Simulation summary

| Crystal | Case | Theory | Remark | Result |
|---|---|---|---|---|
| amorphous SiO2 film surface with an areal OH density of 4.1/nm² | bis(1-dimethylamino-2-propoxo)copper adsorbed, 1.45 nm² cell | transition-state theory on HSE06-D3(BJ)//r2SCAN+rVV10 | not checked against measurements; one patch of a glass that a learned potential made; the slab has a lower form | Arrhenius activation energy of molecular desorption (250 °C) 2.09 eV; log10 of the rate constant of molecular desorption in s⁻¹ (150 °C) -4.8; log10 of the rate constant of molecular desorption in s⁻¹ (250 °C) -0.1; log10 of the rate constant of molecular desorption in s⁻¹ (350 °C) 3.2; log10 of the rate constant of molecular desorption in s⁻¹ (450 °C) 5.5 |
| amorphous HfO2 film surface with an areal OH density of 6.7/nm² | reaction O-H* + CoCp2 → O-Co(C5H5)* + CpH (CoCp2 = bis(cyclopentadienyl)cobalt), 1.19 nm² cell | HSE06-D3(BJ)//r2SCAN+rVV10 | r2SCAN+rVV10 missed its lab check on barriers; a spin crossing wasn't calculated; its electronic state is in doubt; one patch of a glass that a learned potential made | activation barrier (from the adsorbed state) 1.55 eV; transition-state energy (relative to the separated reactants) 0.28 eV |
| clean TiN(100) | reaction [C4H7O2]* + MoO2Cl2 → Cl* + [C4H7O2]MoO2Cl* at a full inhibitor layer of butanoic acid (bound by nPrCOOH → C4H7O2* + ½ H2; 5.6 per nm²), 1.78 nm² cell, gas at 10 Pa | transition-state theory on r2SCAN+rVV10 | not checked against measurements; from a constrained structure, not a true saddle; in the adsorbed product the ligand only bridges to the surface; the adsorbed precursor is ionized, so this holds only at about one per cell; the constraint may raise the top; the product can fall back, so it assumes a further step that takes 1 s; with estimated vibrations | log10 of the net rate per site in s⁻¹, ignoring competing reactions (250 °C) -18.7; log10 of the net rate per site in s⁻¹, ignoring competing reactions (400 °C) -17.9; log10 of the net rate per site in s⁻¹, ignoring competing reactions (550 °C) -17.4 |
| W(110), with half a layer of O in threefold hollows (2×1) | reaction [C6H6N]* + HfCl4 → Cl* + [C6H6N]HfCl3* at a full inhibitor layer of aniline (bound by aniline → C6H6N* + ½ H2; 3.5 per nm²), less one molecule per cell,, 1.70 nm² cell, gas at 10 Pa | transition-state theory on rev-vdW-DF2//r2SCAN+rVV10 | not checked against measurements; from a constrained structure, not a true saddle; other bonds change too; the product can fall back, so it assumes a further step that takes 1 s; with estimated vibrations | log10 of the net rate per site in s⁻¹, ignoring competing reactions (150 °C) 1.9; log10 of the net rate per site in s⁻¹, ignoring competing reactions (250 °C) 0.0; log10 of the net rate per site in s⁻¹, ignoring competing reactions (350 °C) -2.1 |